Calculated properties

Q: What does PBEsol give for a neutral Mg vacancy (site 2 of 2) in Mg2Cd4HgSe7 in R3m (42-atom cell) (remark: doubtful: the moment doesn't fit the electron count, so bands are partly filled on this k-mesh)?
A: The net spin moment of the cell is 1.492 μB and the largest spin moment on one atom is 0.218 μB.

Q: What does r2SCAN give for a Bi atom occupying a Se lattice site (next to 3 Ba, 1 Ca and 2 Sn) in Ba2CaSnSe4 in P2/m (1 out of 16)?
A: The net spin moment of the cell is 1 μB and the largest spin moment on one atom is 0.239 μB.

Q: What does r2SCAN give for a neutral Cd monovacancy (site 1 of 4) in Cd2ZnS2Te in P3m1 (36 atoms/cell) (remark: doubtful)?
A: The net spin moment of the cell is 0.264 μB and the largest spin moment on one atom is 0.051 μB.

Task: estimate the r2SCAN+D3(BJ) result for a Sb atom occupying a Se lattice site (site 1 of 2) in Sn3S4Se2 in P3m1 (12.5% Sb substitution) (remark: doubtful: the moment doesn't fit the electron count, so bands are partly filled on this k-mesh).
Answer: net spin moment of the cell 0.778 μB and largest spin moment on one atom 0.201 μB

Q: What does PBEsol give for an As atom occupying a S lattice site (site 1 of 3) in La3CrAlS7 in P63 (1 out of 14) (remark: doubtful: the moment doesn't fit the electron count, so bands are partly filled on this k-mesh)?
A: The net spin moment of the cell is 6.5 μB and the largest spin moment on one atom is 2.838 μB.

Task: estimate the r2SCAN result for a Mg atom occupying an In lattice site (site 1 of 2) in ZnIn2GeO6 in R3 (1 out of 8).
Answer: net spin moment of the cell 1 μB and largest spin moment on one atom 0.062 μB

Q: What does PBEsol give for neutral Rh on the Mn site in TiMnRhSn in F-43m (32 atoms/cell) (remark: doubtful)?
A: The net spin moment of the cell is 0.076 μB and the largest spin moment on one atom is 0.214 μB.

Task: estimate the HSE06 result for a Cd atom occupying a Ga lattice site (site 1 of 4) in Ga4Al4NP7 in P1 (1 out of 8) (remark: doubtful).
Answer: net spin moment of the cell 0.000 μB and largest spin moment on one atom 0.000 μB

Q: What does r2SCAN give for a P atom occupying an O lattice site (site 6 of 8) in V3GaO8 in P1 (1 out of 24)?
A: The net spin moment of the cell is 5 μB.

Q: What does PBEsol give for a neutral Cu vacancy in KCuTe in P63/mmc (24-atom cell) (remark: doubtful)?
A: The net spin moment of the cell is 0.131 μB and the largest spin moment on one atom is 0.014 μB.

Task: estimate the r2SCAN+D3(BJ)-ATM result for a N atom occupying an O lattice site (site 2 of 2) in TiSn2O6 in P42/mnm (1 out of 24).
Answer: net spin moment of the cell 1 μB and largest spin moment on one atom 0.753 μB

Task: estimate the TASK result for a neutral La monovacancy (next to 3 F) in La2Se2HF in P-6m2 (24 atoms/cell) (remark: doubtful: the moment doesn't fit the electron count, so bands are partly filled on this k-mesh).
Answer: net spin moment of the cell 0.550 μB and largest spin moment on one atom 0.049 μB

Q: What does N12 give for a Fe atom occupying a W lattice site (4-fold site) in lanthanum(III) tungstate in C2/c (1 out of 6)?
A: The net spin moment of the cell is 2.001 μB and the largest spin moment on one atom is 1.109 μB.

Q: What does r2SCAN give for a Bi atom occupying a S lattice site in gadolinium sulfofluoride in P4/nmm (1 out of 8)?
A: The net spin moment of the cell is 57 μB and the largest spin moment on one atom is 7.016 μB.

Task: estimate the HSE06 result for a Hf atom occupying a Nb lattice site in Cr2TaNbC4 in R-3m (1 out of 4) (remark: doubtful: the cells may differ in a second way, such as a distortion that only some of them made, so their differences needn't come from the stated change).
Answer: net spin moment of the cell 20.82 μB

Q: What does r2SCAN give for a B atom occupying a C lattice site in K2PtC6N6 in P-31m (1 out of 18)?
A: The net spin moment of the cell is 1 μB and the largest spin moment on one atom is 0.530 μB.

Q: What does PBEsol give for a neutral P monovacancy (site 4 of 4) in InAl7P4As4 in Pm (32 atoms/cell) (remark: doubtful)?
A: The net spin moment of the cell is 0.333 μB and the largest spin moment on one atom is 0.033 μB.

Q: What does r2SCAN give for a neutral Si monovacancy (site 1 of 4) in H-type lanthanum pyrosilicate in P-1 (44 atoms/cell)?
A: The net spin moment of the cell is 2 μB and the largest spin moment on one atom is 0.662 μB.

Task: estimate the MS2 result for C substituting for N (next to 2 Ge and 2 Si) in SnGe2Si3N8 in Imm2 (1 in 16) (remark: doubtful).
Answer: net spin moment of the cell 0.500 μB and largest spin moment on one atom 0.126 μB

Task: estimate the r2SCAN result for a neutral Al monovacancy (site 2 of 2) in Al4ZrTiO10 in Amm2 (48 atoms/cell).
Answer: net spin moment of the cell 3 μB and largest spin moment on one atom 0.685 μB

Task: estimate the r2SCAN result for a neutral Sn monovacancy in CsKZnSn in P21/m (32 atoms/cell).
Answer: net spin moment of the cell 0.000 μB and largest spin moment on one atom 0.021 μB

Task: estimate the PBEsol result for a neutral O monovacancy (site 2 of 3) in LiSc2RuO6 in P21/c (40 atoms/cell) (remark: not the ground state).
Answer: net spin moment of the cell 10 μB and largest spin moment on one atom 1.428 μB

Task: estimate the LDA result for a N atom occupying an O lattice site (1-fold site) in MoPO5 in P4/n (10% N substitution).
Answer: net spin moment of the cell 1 μB and largest spin moment on one atom 0.614 μB

Q: What does r2SCAN give for a neutral P monovacancy in a sheet of CaPS3 (40 atoms/cell)?
A: The net spin moment of the cell is 1 μB and the largest spin moment on one atom is 0.188 μB.